Calculated properties

compound	system	functional	remark	ETS − E(gas-phase reactant) [eV]
reaction Ru(cod)(CO)3* → Ru(cyclo[CCH2CH2CHCHCH2CH2CH])(CO)3* + H* on Ru(0001)	cod: 1,5-cyclooctadiene	optB88-vdW//rev-vdW-DF2	the same calculation in rev-vdW-DF2 missed its lab check	-3.43
dissociation of adsorbed Si₂H₆ into adsorbed SiH₃SiH₂ and H on O-precovered Mo(110) (10.7 O atoms per nm²)	simulation cell of 1.12 nm² in the surface plane	optB88-vdW//rev-vdW-DF2	the same calculation in rev-vdW-DF2 missed its lab check on clean surfaces' barriers; the layer has a lower arrangement that the search missed; the barrier may be too low, as DFT didn't follow the whole path; any barrier to entering the layer is left out	-0.58